DFT results

According to GGA-PBEsol, TiBiAl2O6 (space group R32) has an electronic DOS in a window of about ±0.2 eV centered on the Fermi energy of 0.322 states/eV per atom, a degree of spin polarisation around EF of 99.70 % and a largest single-site spin moment (m_max) of 0.912 μB.
According to GGA-PBE, ScAlB2N4 (space group Pm) (remark: without LO-TO splitting) has a highest phonon wavenumber at q = 0 (without LO–TO splitting) of 1178 cm-1.